First-principles data

a-Si3N4 surface bearing 4.3 NH2 groups and 4.3 NH groups per nm², reaction [C2H3O2]* + TiCl4 → Cl* + [C2H3O2]TiCl3 at a full inhibitor layer of acetic acid (bound by AcOH + NH2* → C2H3O2* + NH3; 4.3 per nm²), 1.16 nm² cell, gas at 10 Pa by transition-state theory on HSE06-D3(BJ)//r2SCAN+rVV10 (remark: not checked against measurements; its edge-sharing tetrahedra may be unusually reactive; one patch of a glass that a learned potential made; the slab has a lower form; with estimated vibrations) → log10 of the net rate per site in s⁻¹ at 150 °C, for this reaction in the absence of competing ones -8.2, log10 of the net rate per site in s⁻¹ at 250 °C, for this reaction in the absence of competing ones -6.2, log10 of the net rate per site in s⁻¹ at 350 °C, for this reaction in the absence of competing ones -5.2
methylated a-SiO2 representing SiOCH, with surface densities of 2.8 nm⁻² for Si-CH3 and 1.4 nm⁻² for OH, reaction [C7H5O2]* + Ru(EtCp)2 → EtCp* + [C7H5O2]Ru(EtCp) (Ru(EtCp)2 = bis(ethylcyclopentadienyl)ruthenium) at a full inhibitor layer of benzoic acid (bound by PhCOOH + OH* → C7H5O2* + H2O; 0.7 per nm²), 1.45 nm² cell, gas at 10 Pa by transition-state theory on optB88-vdW//r2SCAN+rVV10 (remark: not checked against measurements; a higher saddle may lie on the way; from a constrained structure, not a true saddle; one patch of a glass that a learned potential made; the slab may have a lower form; with estimated vibrations) → log10 of the net rate per site in s⁻¹ at 150 °C, for this reaction in the absence of competing ones -35.8, log10 of the net rate per site in s⁻¹ at 250 °C, for this reaction in the absence of competing ones -29.2, log10 of the net rate per site in s⁻¹ at 350 °C, for this reaction in the absence of competing ones -24.7
bare Ru(0001), reaction HfCl4 → HfCl3* + Cl* at a full inhibitor layer of butanethiol (bound by BuSH → C4H9S* + ½ H2; 5.7 per nm²), 1.57 nm² cell, gas at 10 Pa by transition-state theory on r2SCAN+rVV10 (remark: not checked against measurements; from a constrained structure, not a true saddle; the inhibitors move aside, over an unknown barrier; the product can fall back, so it assumes a further step that takes 1 s; the top may be a constrained point on the way into the layer; with estimated vibrations) → log10 of the net rate per site in s⁻¹ at 150 °C, for this reaction in the absence of competing ones -23.7, log10 of the net rate per site in s⁻¹ at 250 °C, for this reaction in the absence of competing ones -21.7, log10 of the net rate per site in s⁻¹ at 350 °C, for this reaction in the absence of competing ones -20.3